| formula | system | method | result |
|---|---|---|---|
| post-reaction complex of the ligand exchange IrCl3 + Al(C2H5)3 → Ir(C2H5)Cl2 + Al(C2H5)2Cl in the gas phase | triplet multiplicity | ωB97X-D3(BJ) | Ir–Cl separation for the bond that undergoes scission in the reaction 2.45 angstrom; Mayer bond order (MBO) of the Ir–Cl bond cleaved during the reaction 0.45; Al–C separation for the bond that undergoes scission in the reaction 4.91 angstrom; Mayer bond order (MBO) of the Al–C bond cleaved during the reaction 0.00; r(Ir–C) for the bond made in the reaction 2.03 angstrom; Mayer bond order (MBO) of the Ir–C bond created during the reaction 1.00 |
| gas-phase ligand exchange Ir(cod)Cp + AlCl3 → Ir(cod)Cl + AlCpCl2 | cod: 1,5-cyclooctadiene | ωB97X-D3(BJ) | r(Ir–Cl) for the bond formed in the first product 2.29 angstrom; MBO of the newly formed Ir–Cl bond in product 1 0.84; Hirshfeld charge of Ir in the first product 0.24 e; Al-C distance (new bond, second product) 2.19 angstrom; MBO(Al–C) for the new bond in the second product 2.18; q(Al) (Hirshfeld, second product) 0.46 e |